Computed values

- tetragonal FeSn₄ [P4/mcc]: HSE03 average DOS within approximately ±0.4 eV of the Fermi level 0.257 states/eV per atom, arithmetic mean of the Voigt and Reuss shear moduli 50.52 GPa, Young's modulus E in the Hill approximation 121.1 GPa, stiffness matrix element C11 183.2 GPa, stiffness matrix element C12 9.24 GPa, stiffness matrix element C13 18.89 GPa